First-principles data

MgZn2S2Se (space group P3m1), neutral Zn vacancy (site 2 of 4), 48-atom cell, from the pure elements; r2SCAN+D3(BJ); formation energy 4.51 eV
ZrTaSn₂S₈ (space group P2/m), neutral Zr antisite on the Sn site (site 1 of 2), 24-atom supercell, referenced to the pure elements; r²SCAN (remark: doubtful: it includes the strain energy of another functional's geometry); formation energy -3.26 eV
Ga₄Al₄P₇As (space group P1), neutral vacant Ga site (site 3 of 4), 32-atom supercell, referenced to the pure elements; r²SCAN; formation energy 4.83 eV
Zr2Cu2GeSiP2 (space group P-4m2), neutral P-on-Cu antisite (site 2 of 2), 32-atom cell, from the pure elements; HSE (remark: doubtful: it includes the strain energy of another functional's geometry); formation energy 3.25 eV
Mg₄NiCu₂ (space group R3̄m), neutral Cu interstitial, 28-atom supercell, referenced to the pure elements; GGA-PBEsol; formation energy -0.21 eV
Ga3Al5PAs7 (space group Pm), neutral Al vacancy (site 3 of 5), 32-atom cell, from the pure elements; GGA-PBEsol; formation energy 3.97 eV
BaCu₂Si (space group R3̄m), neutral Si antisite on the Cu site, 32-atom supercell, referenced to the pure elements; r²SCAN; formation energy 0.20 eV
Nb8AsP7 (space group Cmm2), neutral As-on-P antisite (site 4 of 4), 32-atom cell, from the pure elements; GGA-PBEsol; formation energy 0.70 eV